At the PBEsol level, a Zn substitutional on B (site 2 of 4) in InAlB4N6 (space group Cm) (1-in-12 replacement) (remark: doubtful) shows a M_tot per cell of 0.335 Bohr magnetons and a maximum local spin moment of 0.070 Bohr magnetons.